DFT results

According to r2SCAN+rVV10, antipolar orthorhombic (Pbca) HfO2 with La on 3.12% of the cation sites and P on 3.12% of the cation sites (stress-free, one quasi-random Hf30LaPO64 cell) (remark: not checked against measurements) has an energy referenced to the polar Pca21 structure of 4.1 meV per formula unit.